Simulation summary

- Ir3PtNi2 (space group P3m1): MS-PBEl density of states within about 0.2 eV of the Fermi level 0.920 states/eV per atom, spin polarisation near the Fermi level -8.46 %, largest spin moment on one atom 1.055 μB
- Mo3Co2NiSi3 (space group P3m1), +2% uniaxial strain along [1-100], other dimensions held: HISS density of states within about 0.2 eV of the Fermi level 0.450 states/eV per atom, energy relative to the unstrained cell 5.283 meV/atom, uniaxial stress, positive in tension 5.790 GPa
- Nb7Mo (space group P4/mmm), -1.5% biaxial strain in the (110) plane: HSE density of states within about 0.2 eV of the Fermi level 0.988 states/eV per atom, energy relative to the unstrained cell 2.705 meV/atom, mean in-plane stress, positive in tension -1.291 GPa
- lanthanum aluminum germanide (space group P6̄m2, no. 187): r²SCAN density of states within about 0.2 eV of the Fermi level 0.208 states/eV per atom, mean Fermi velocity 3.952 10⁵ m/s
- RuPt (space group P4/mmm): SCAN+rVV10 density of states within about 0.2 eV of the Fermi level 1.216 states/eV per atom, mean Fermi velocity 5.471 10⁵ m/s
- VNi₅Cu₂ (space group I4/mmm, no. 139): rMS-RPBEl density of states within about 0.2 eV of the Fermi level 0.734 states/eV per atom
- La2AgAuGa4 (space group Amm2): WC density of states within about 0.2 eV of the Fermi level 0.396 states/eV per atom
- Mn₆BSi₂ (space group P6̄2m, no. 189), moments aligned ferromagnetically: GGA-PBEsol density of states within about 0.2 eV of the Fermi level 0.795 states/eV per atom, spin polarisation near the Fermi level 53.91 %, largest spin moment on one atom 2.011 μB
- GeSc2Te4 (space group R3m): DFT-LDA density of states within about 0.2 eV of the Fermi level 0.225 states/eV per atom
- PbZn₄S₃Te₂ (space group I4/mmm, no. 139): MS-PBEl density of states within about 0.2 eV of the Fermi level 0.224 states/eV per atom
- IrPt5 (space group C2/m), at 16 GPa: AM05 density of states within about 0.2 eV of the Fermi level 1.487 states/eV per atom
- Ru₃Ir₂Co₂ (space group R3̄m, no. 166): r2SCAN+rVV10 density of states within about 0.2 eV of the Fermi level 1.068 states/eV per atom, spin polarisation near the Fermi level -16.46 %, largest spin moment on one atom 1.971 μB
- V2Au3 (space group I4/mmm), on the lattice of Nb2Au3: r²SCAN density of states within about 0.2 eV of the Fermi level 1.023 states/eV per atom
- TiPt2S2Se4 (space group P3m1), at 0.5 GPa: HSE06+D3(BJ) density of states within about 0.2 eV of the Fermi level 0.157 states/eV per atom
- MnFeRhGe (space group F-43m), -0.8% biaxial strain in the (111) plane: GGA-PBEsol density of states within about 0.2 eV of the Fermi level 0.634 states/eV per atom, mean Fermi velocity 1.795 10⁵ m/s, spin polarisation near the Fermi level 89.32 %, largest spin moment on one atom 2.966 μB, magnetocrystalline anisotropy (positive for an easy axis) -0.009 meV/atom, magnetocrystalline anisotropy per volume (positive for an easy axis) -0.123 MJ/m³
- cubic perovskite PbVO₃: r²SCAN density of states within about 0.2 eV of the Fermi level 0.312 states/eV per atom, spin polarisation near the Fermi level 99.83 %, largest spin moment on one atom 0.934 μB